DFT results

Crystal; Space group; Case; Functional; Calculated smallest direct gap [eV]
AuRb; Pm-3m, cubic; at the lattice parameters of CsAu; WC; 1.996